Computed values

formula & space group & system & theory & remark & result & measured \\
\hline
Ga2Te2BrI & Cm & neutral Te-on-I antisite, 36-atom cell & r2SCAN+D3(BJ) & - & calculated max. energy gap near E_F 0.509 eV; calculated E_LUMO − E_HOMO 0.509 eV & - \\
hexagonal close-packed Ba(10-10) slab & - & 11.3 Å thick layer & PBEsol & - & WF 2.5 eV & Ba (phase not stated): work function = 2.52 eV (average over faces, photoelectric) \\
PtNi2Cu3Al6 & #99 & - & AM05 & - & density of states within about 0.4 eV of the Fermi energy 0.259 states/eV per atom & - \\
SrSn2Te3 & #164 & neutral Te antisite on the Sn site (Te_Sn), periodic cell with 24 atoms & r²SCAN & - & mean outward displacement of first-shell atoms from the defect site 0.082 Å; maximum atomic displacement in the host lattice 0.201 Å & - \\
PbZnTe2 & P3m1 & sheet, 1 layer & rVV10 & - & energy of cleavage 0.3 J/m² & - \\
Ba2SrPd(0 1 0) slab & #71 & 12.1 Å thick layer & HSE06 & - & calculated E_gap 0.0 eV & - \\
BaSi2 & P4332 & (001) surface, 8.3 Å film & sX-LDA & - & calculated E_gap 0.0 eV & bulk BaSi2 (phase not stated): band gap = 1.3 eV (approximate value) \\
Au2ZnAgPd4In4 & #8 & - & BEEF-vdW & - & density of states within about 0.4 eV of the Fermi energy 0.334 states/eV per atom & - \\
HfTi2Ni2Si3 & #6 & neutral Hf antisite on the Ni site (Hf_Ni) (3-fold site), 32-atom supercell, referenced to the pure elements & PBEsol & - & defect formation energy 1.0 eV & - \\
GdOs2Si2(1 0 0) slab & #139 & 6.2 Å thick layer & PET-OMat-S (machine-learned potential) & - & γ_surf 3.3 J/m² & - \\
VSe5 & - & Nb replacing vanadium (Nb_V) in a sheet, sublattice concentration 1/6 & r2SCAN+D3(BJ) & doubtful & WF 4.6 eV & - \\
CuSO4 & Pnma & neutral Cu vacancy, 48-atom cell & PBEsol & not the ground state; doubtful: the moment doesn't fit the electron count, so bands are partly filled on this k-mesh & density of states within about 0.4 eV of the Fermi energy 0.343 states/eV per atom; spin polarization around the Fermi energy -19.89 %; total magnetic moment per cell 6.443 μB; maximum local spin moment 0.699 μB & - \\
Ca2Mg3Ag & #194 & Hg replacing Ag (Hg_Ag), sublattice concentration 1/6 & r²SCAN & - & unit cell dimension a 6.101 Å; unit-cell edge length c 9.677 Å; mean distance between the dopant and its 6 nearest neighbours 3.002 Å; relative change in mean atomic volume 0.142 % & - \\
Cu2O3 & #43 & Cd replacing Cu (Cd_Cu), sublattice concentration 1/12 & r²SCAN & - & unit cell dimension a 9.730 Å; unit cell dimension b 12.07 Å; unit-cell edge length c 3.439 Å; mean distance between the dopant and its 4 nearest neighbours 2.156 Å; relative change in mean atomic volume 2.990 % & - \\
HfMo2O8 & - & neutral O vacancy (2-fold site) in a sheet, 33-atom cell & PBEsol & doubtful: the cell isn't fully relaxed & conduction band minimum below the vacuum level 5.3 eV & - \\
InGa3PAs3 & R3m & (11-20) surface, 4.0 Å film & AM05 & - & VBM depth below vacuum 5.2 eV & - \\
FePd4Co3Pt & Cm & - & EAM (force field) & - & Voigt–Reuss–Hill shear modulus 62.81 GPa; Hill-averaged Young's modulus 170.7 GPa; largest normal-mode wavenumber at the simulation cell's Brillouin-zone center 245.4 cm^-1; enthalpy of mixing ΔH_mix from the C2/m end members FePd4Pt4 and FePd4Co4 -19.08 meV per atom; ν_VRH 0.359; isotropic aggregate V_P 4.904 km s⁻¹ & - \\
Mg2Co4AsP3 & Amm2 & - & MACE-MPA-0 (machine-learned potential) & - & isotropic aggregate V_S 2.556 km s⁻¹; Debye temperature (elastic) 361.8 K & - \\
Hf2Cu2SnSiAsP & I212121 & - & SevenNet-0 (machine-learned potential) & - & K_0 132 GPa & - \\
Ti2Pt2SSe7 & P3m1 & neutral S-on-Se antisite (site 2 of 7), 36-atom cell, from the pure elements & PET-OMat-S (machine-learned potential) & doubtful: it includes the strain energy of another functional's geometry & defect formation energy -0.2 eV & - \\
PdGeS3 & - & atomically thin sheet & HSE06 & doubtful: this method may have relaxed the cell to another structure than the given one & VBM depth below vacuum 7.1 eV & - \\
BaMg6Zn4 & P-6m2 & neutral Mg vacancy (11-fold site), 33-atom cell & r²SCAN & - & density of states within about 0.4 eV of the Fermi energy 0.421 states/eV per atom & - \\
Ba2Sc2Au2Te5Se & #6 & - & PBEsol & - & formation enthalpy -1.2 eV/atom & - \\
ordered W0.5Mo0.5Ge2 & #65 & neutral W vacancy (V_W), periodic cell with 36 atoms & r²SCAN & - & mean outward displacement of first-shell atoms from the defect site -0.039 Å; maximum atomic displacement in the host lattice 0.058 Å & - \\